DFT results

* La4PAsSb2 in P2/m, point defect S_Sb (site 2 of 2), 1 in 8: r²SCAN a-axis lattice constant 7.708 Å, unit cell dimension b 4.448 Å, cell length c 7.757 Å, doped-site bond distance d_avg, averaged over the 6 nearest neighbours 3.147 Å, atomic volume change ΔΩ/Ω0 -1.853 %
* PbB2ZrO6 in R-3, point defect Ga_Pb, 1 in 7: r²SCAN a-axis lattice constant 5.055 Å, cell length c 16.54 Å, doped-site bond distance d_avg, averaged over the 6 nearest neighbours 2.444 Å, atomic volume change ΔΩ/Ω0 -1.748 %
* Bi3Te2S in P-3m1: r²SCAN+D3(BJ) a-axis lattice constant 4.324 Å, cell length c 23.78 Å [experiment: a = 4.316, c = 23.43 Å (sulphotsumoite)]
* Zn5Cd3Te8 in Cm: r²SCAN a-axis lattice constant 7.673 Å, unit cell dimension b 4.430 Å, cell length c 29.29 Å
* α-tin, point defect Co_Sn, 1 in 32: r²SCAN a-axis lattice constant 6.519 Å, doped-site bond distance d_avg, averaged over the 4 nearest neighbours 2.543 Å, atomic volume change ΔΩ/Ω0 -2.203 %
* AlGa2In3Sb6 in Pm, point defect As_Sb (next to 1 Ga and 3 In), 1 in 12: r²SCAN a-axis lattice constant 7.744 Å, unit cell dimension b 4.461 Å, cell length c 10.92 Å, doped-site bond distance d_avg, averaged over the 4 nearest neighbours 2.634 Å, atomic volume change ΔΩ/Ω0 -1.692 %
* RuBa2N2 in I4/mmm, point defect Lu_Ba, 1 in 10: r²SCAN a-axis lattice constant 4.162 Å, cell length c 12.60 Å, doped-site bond distance d_avg, averaged over the 5 nearest neighbours 2.328 Å, atomic volume change ΔΩ/Ω0 -3.842 %
* NiCo3As3S5 in R3, point defect Cu_Co, 1 in 6: r²SCAN a-axis lattice constant 7.923 Å, cell length c 9.702 Å, doped-site bond distance d_avg, averaged over the 6 nearest neighbours 2.429 Å, atomic volume change ΔΩ/Ω0 2.300 %
* Ga2In3P4As in I-4m2, point defect Zn_In (next to 2 As and 2 P), 1 in 9: r²SCAN a-axis lattice constant 4.018 Å, cell length c 29.13 Å, doped-site bond distance d_avg, averaged over the 4 nearest neighbours 2.411 Å, atomic volume change ΔΩ/Ω0 -1.801 %
* SnNbSe4 in C2/m: r²SCAN+D3(BJ) a-axis lattice constant 13.77 Å, unit cell dimension b 3.666 Å, cell length c 6.722 Å, crystallographic density Dx 5.906 g/cc, ⟨dNN⟩ 2.623 Å, lattice angle β of the conventional cell 119.0 deg
* Ni3Hf4P8 in P-4m2, point defect Zr_Hf (10-fold site), 25% Zr: r²SCAN a-axis lattice constant 3.577 Å, cell length c 17.42 Å, doped-site bond distance d_avg, averaged over the 10 nearest neighbours 2.763 Å, atomic volume change ΔΩ/Ω0 0.581 %
* Cs2RbFeF6 in Fm-3m: r²SCAN a-axis lattice constant 9.224 Å